Computed values

LAK on r2SCAN geometries gives an O atom (bonded to 1 In, 2 Ga and 1 Zn; 2.83 Å from the defect) at an O vacancy holding one H (charge -1; as H on metal; the missing O was bonded to 2 In, 1 Ga and 1 Zn; nearest metals In at 1.9 Å, Ga at 1.9 Å, Zn at 2.0 Å, In at 2.7 Å and Ga at 3.6 Å) in a-InGaZnO4 (cooling rate 270 K/ps) (remark: such values missed their lab check; a learned potential made the glass; it may ionize in a larger cell; metals trap two of the electrons, and in HSE06 such forms are almost never as stable as charge +1) a C_Q(¹⁷O) of 1.88 MHz.
PBE0-D3(BJ)//ωB97X-D3(BJ) gives the gas-phase dissociative electron attachment e⁻ + Ga(vinyl)2 → Ga(vinyl)⁻ + C2H3 (remark: not checked against measurements) a thermochemical threshold Eth(0 K) of 1.62 eV.
r²SCAN predicts that Mn at the Σ9 (114)[1-10] symmetric tilt grain boundary in fcc Ir (substituting on the most compressed Ir site, one solute atom per 1.25 nm²) (remark: this method missed its lab check) has an E_seg vs. substitutional solute in bulk Ir (E_seg < 0: segregation favored) of 0.05 eV.
r²SCAN gives fcc Ca (Fm-3m) a lattice constant a of 5.567 Å. In experiments on it, a = 5.588 Å (α, 299 K).
r2SCAN-D4//PBE0-D3(BJ) predicts that the gas-phase reaction Ru(C6H6)(chd) → Ru(chd) + C6H6 (chd: 1,3-cyclohexadiene) (remark: not checked against measurements) has a bond dissociation energy at 298 K (as an enthalpy) of 307.2 kJ/mol.
CCSD(T)//ωB97X-D3(BJ) predicts that gaseous CH3CHF2 (name: 1,1-difluoroethane) has an ionisation energy (vertical) of 12.83 eV and an adiabatic ionisation energy of 11.72 eV.
rev-vdW-DF2//r2SCAN+rVV10 gives iPrOH adsorbed on amorphous Si2N2O with 1.7 NH2, 3.4 OH and 3.4 NH per nm² (not dissociated, surface concentration 0.85E14 cm-2) (remark: not checked against measurements; one small patch, and a learned potential made the glass; the surface is metastable, as it has a lower form) an electronic adsorption energy ΔE_ads, exothermic negative of -0.93 eV.
transition-state theory on r2SCAN+rVV10 predicts that tricarbonyl(trimethylenemethane)ruthenium adsorbed on a full inhibitor layer of (tert-butyl)(dimethylamino)dimethylsilane (bound by SiMe2(tBu)(NMe2) + H* → SiC6H15* + C2H7N; 2.1 per nm²) on a-SiO2 with a surface OH coverage of 4.1 per nm² (cell footprint 1.45 nm²) (remark: not checked against measurements; one patch of a glass that a learned potential made; the slab has a lower form; with estimated vibrations) has an Arrhenius activation energy Ea,des for desorption of the intact molecule, T = 250 °C of 0.54 eV, a log10 of the attempt frequency for molecular desorption in s⁻¹ at 250 °C of 17.6, a log10 of the molecular desorption rate constant in s⁻¹ at 150 °C of 11.1 and a log10 of the molecular desorption rate constant in s⁻¹ at 250 °C of 12.3.
harmonic transition-state theory on r2SCAN+rVV10//rev-vdW-DF2 gives the reaction Ru(C2H5)Cp(CO)2* → RuCp(CO)2* + C2H5* on Ru(0001) precovered with 3.1 C2H5 per nm² (1.59 nm² cell) (remark: the same calculation in rev-vdW-DF2 missed its lab check on clean surfaces' barriers; the barrier may be too high, as the path starts above the reactants' lowest state; may be too fast, as any rise to the separated fragments isn't counted) a log10 of the forward rate constant in s⁻¹ at 200 °C of 4.2, a log10 of the forward rate constant in s⁻¹ at 300 °C of 5.8, a log10 of the forward rate constant in s⁻¹ at 400 °C of 6.9 and a decadic logarithm of the reactive sticking coefficient at 300 °C in the absence of blocking by the layer of 0.0.
HSE06 at r2SCAN's lattice predicts that the (C_O–C_O) defect complex in α-Al2O3 (charge -1, C1 symmetry, local vibrational mode: the 2nd highest of 2) (remark: its lab check passed, but had no case like this; may lie within the host's longitudinal optical band) has a wave number within the harmonic approximation of 919 1/cm.
RPBE on r2SCAN geometries predicts that substitutional Rh on the Ni site in amorphous Ni60Nb40 (average over sites) (remark: not checked against measurements; a learned potential made the glass; only 2 sites gave a value) has an energy of substitution with Rh and Ni chemical potentials taken from the bulk elements of -0.24 eV.
r2SCAN+rVV10 predicts that a free-standing (110) slab of tetragonal (P42/nmc) Hf0.5Zr0.5O2 with 6 cation layers (cations ordered in alternating Hf and Zr planes, 1 HF added to each face of the 26 Å² surface cell, Miller indices for a 3.6 × 3.6 × 5.2 Å cell) (remark: the same calculation in HSE06 missed its lab check; it may have no barrier to the lower form; sensitive to the arrangement of H; only metastable; the k-mesh can miss a band edge) has an ionisation energy I from bulk Ev (mean of top and bottom faces) of 8.14 eV.
LAK on r2SCAN geometries gives an O atom (bonded to 1 In and 3 Zn; 3.52 Å from the defect) at an O vacancy (charge +2; the missing O was bonded to 1 In and 3 Zn; nearest metals In at 2.0 Å, Zn at 2.4 Å, Zn at 2.4 Å, Zn at 2.5 Å and Zn at 3.1 Å) in a-InGaZnO (In:Ga:Zn = 1:1:4) (remark: such values missed their lab check; a learned potential made the glass) a C_Q(¹⁷O) of 1.36 MHz.
HSE06 on r2SCAN geometries predicts that an O atom (bonded to 1 In and 2 Ga at 1.83 to 2.23 Å) in indium gallium oxide (amorphous, 1 In per 1 Ga) (non-defective cell, melt-quench realization 2) (remark: such values missed their lab check; a learned potential made the glass) has a C_Q(¹⁷O) of 6.74 MHz.
LAK on r2SCAN geometries gives an O atom (bonded to 1 In and 3 Zn; 3.51 Å from the defect) at interstitial H (charge -1; as H on metal; nearest metals Zn at 1.7 Å, Zn at 1.7 Å, Zn at 2.9 Å, In at 2.9 Å and Zn at 3.1 Å) in indium zinc oxide (amorphous, 1 In per 3 Zn) (remark: such values missed their lab check; a learned potential made the glass; usually not the lowest form at this charge) a C_Q(¹⁷O) of 3.17 MHz.
LAK + Boltzmann transport with a constant mean free path gives Hg3 Mg5 (P63/mcm, #193) (at the r2SCAN equilibrium geometry) (remark: the same calculation in r2SCAN missed its lab check) an apparent carrier concentration from the magnitude of the mean Hall coefficient at 295 K of 1.42 ×10²² cm⁻³ and a Hall mobility per nm of mean free path at 295 K of 2.58 cm² V⁻¹ s⁻¹.